DFT results

* MgSc2RuC [P4/mmm], neutral Mg interstitial, 30-atom cell: HISS density of states within about 0.4 eV of the Fermi level 0.274 states/eV per atom
* Hf5In intermetallic [P4/mmm]: DFT-LDA density of states within about 0.4 eV of the Fermi level 1.108 states/eV per atom
* PdZn3 intermetallic [I4/mmm], neutral palladium vacancy, 36-atom supercell: GGA-PBEsol density of states within about 0.4 eV of the Fermi level 0.245 states/eV per atom
* MnZnFe4O8 [F-43m], neutral O vacancy (next to 3 Fe and 1 Mn), 28-atom cell: GGA-PBEsol density of states within about 0.4 eV of the Fermi level 0.659 states/eV per atom, spin polarisation near the Fermi level -81.08 %, net spin moment of the cell 18 μB, largest spin moment on one atom 3.855 μB
* Ca3LaPd4 intermetallic [P4/mmm], barium-on-lanthanum substitution, 1/4 substitution: mTASK (remark: doubtful) density of states within about 0.4 eV of the Fermi level 0.255 states/eV per atom
* Mg4Au2In intermetallic [R-3m], neutral magnesium vacancy (10-fold site), 28-atom supercell: revTPSS density of states within about 0.4 eV of the Fermi level 0.334 states/eV per atom
* URuB4 (uranium ruthenium boride) [Cmmm]: HSE density of states within about 0.4 eV of the Fermi level 0.347 states/eV per atom
* Cu5NiSn2 intermetallic [Pmm2]: r²SCAN density of states within about 0.4 eV of the Fermi level 0.334 states/eV per atom, energy of mixing from Cu3Sn and Ni3Sn in the Pmmn structure 1.236 meV/atom